HSE06 predicts that a neutral selenium monovacancy (V_Se) (site 1 of 3) in Ge6Se3SnTe4 (Cm, monoclinic) (42-atom cell) has a calculated E_gap (HOMO-LUMO) of 0.000 eV. r2SCAN+rVV10 gives the (001) surface plane of Al2LuNi (Cmcm, orthorhombic) (13.5 Å film) a work function φ of 4.10 eV.